According to r2SCAN+U+rVV10, K₅MnZrNbO₅F₆ [P4̄2₁m] has a largest atomic magnetic moment of 4.18 μB, a magnetization of 0.00 T and an energy gain of the FM state over the most stable alternative spin configuration of -25 meV per magnetic atom.